| formula | system | theory | remark | monolayer formation energy per molecule from the uncoated substrate and the vapor (negative values favorable) [eV] |
|---|---|---|---|---|
| bare rutile SnO2(110) | ordered monolayer of the phosphonic acid C11H23O3P (R-PO(OH)2 → RPO3H* + H*, R = undec-10-enyl, H* on a surface anion), 4.66 molecules per nm², 2 per cell | r²SCAN+rVV10 on rev-vdW-DF2 geometries | not checked against measurements; sensitive to the slab's thickness; not every molecule is bonded to the surface; protons moved, so the layer isn't quite the equation's product | -3.67 |